Computed values

r²SCAN run on tetragonal ordered BeCd0.5Hg0.5S2 (I-4, #82) finished: harmonic mean of the directional hole effective masses = 0.549 m_0
rev-vdW-DF2 run on RbRhSe2 (R-3m) finished: harmonic mean of the directional hole effective masses = 1.075 m_0
r²SCAN run on rhombohedral BiGeSbSe4 (R3m, #160) finished: harmonic mean of the directional hole effective masses = 0.327 m_0
LDA run on monoclinic CuAgN2C2O2 (C2/m, #12) finished: harmonic mean of the directional hole effective masses = 0.919 m_0, polycrystalline shear modulus in the Voigt-Reuss-Hill approximation = 11.40 GPa, VRH Young's modulus = 30.35 GPa, highest Gamma-point phonon wavenumber of the calculated cell = 2175 cm^-1, isotropic Poisson ratio (VRH) = 0.331
mBJ run on rhombohedral ordered Hg0.4Zn0.6S (R3m, #160) finished: harmonic mean of the directional hole effective masses = 0.622 m_0
EV93 run on monoclinic ordered Sr0.5Ca0.5ZnTeO5 (C2, #5) finished: harmonic mean of the directional hole effective masses = 2.005 m_0
SG4 run on orthorhombic MgGeAs2 (Pna2_1, #33) finished: harmonic mean of the directional hole effective masses = 0.182 m_0
mBEEF run on orthorhombic ordered Sc0.25Ga0.25Al0.5N (Pmm2, #25) (remark: doubtful) finished: harmonic mean of the directional hole effective masses = 2.171 m_0
r²SCAN run on Mg2Zn3O5 (Imm2) finished: harmonic mean of the directional hole effective masses = 1.239 m_0
r²SCAN run on tetragonal AuGaSe2 (P4_2/m, #84) finished: harmonic mean of the directional hole effective masses = 0.756 m_0
GGA-PBEsol run on orthorhombic MgTiN2 (Pmmn, #59) finished: harmonic mean of the directional hole effective masses = 0.467 m_0
r²SCAN run on LiGeP (P3m1) finished: harmonic mean of the directional hole effective masses = 0.524 m_0
vdW-DF3-opt1 run on orthorhombic GaB3Sb3As (Pmm2, #25) finished: harmonic mean of the directional hole effective masses = 0.181 m_0
LDA run on orthorhombic PbZnS2 (Pmn2_1, #31) (remark: doubtful: it relaxed to a cell whose proportions differ from the given one's by over 8%) finished: harmonic mean of the directional hole effective masses = 0.711 m_0
r²SCAN run on Cs2HgSiSe4 (I-4) (remark: doubtful) finished: harmonic mean of the directional hole effective masses = 1.833 m_0
LDA run on hexagonal KRhO2 (P6_3/mmc, #194) finished: harmonic mean of the directional hole effective masses = 5.910 m_0
GGA-PBEsol run on trigonal PbCdSnS3 (P3m1, #156) finished: harmonic mean of the directional hole effective masses = 0.421 m_0, polycrystalline shear modulus in the Voigt-Reuss-Hill approximation = 26.52 GPa, VRH Young's modulus = 70.35 GPa, stiffness matrix element C11 = 101.6 GPa, stiffness matrix element C12 = 51.20 GPa
LDA run on orthorhombic Na2SiP2 (Ibam, #72) finished: harmonic mean of the directional hole effective masses = 1.138 m_0
HSE06 run on monoclinic Cs2ThAu2Se4 (C2/m, #12) (remark: doubtful) finished: harmonic mean of the directional hole effective masses = 0.594 m_0
LDA run on monoclinic ordered In0.5Ga1.5Se2Te (Cm, #8) finished: harmonic mean of the directional hole effective masses = 0.644 m_0
r2SCAN+D4 run on tetragonal CsRbAgCl7 (I-4m2, #119) (remark: doubtful) finished: harmonic mean of the directional hole effective masses = 0.893 m_0
GGA-PBEsol run on Ga2TaAsO8 (Cmmm) finished: harmonic mean of the directional hole effective masses = 1.710 m_0, polycrystalline shear modulus in the Voigt-Reuss-Hill approximation = 106.8 GPa, VRH Young's modulus = 273.4 GPa, isotropic Poisson ratio (VRH) = 0.279, speed of sound (longitudinal, polycrystalline) = 7.028 km/s
r²SCAN run on triclinic Cs2RbBi3Te2SSe3 (P1, #1) (remark: doubtful) finished: harmonic mean of the directional hole effective masses = 0.861 m_0
SOGGA run on rhombohedral CaCd3ZnTe5 (R3m, #160) finished: harmonic mean of the directional hole effective masses = 0.335 m_0